* tetragonal ScGaN₂ (space group #123): PBE average volume per atom 10.8 Å³ per atom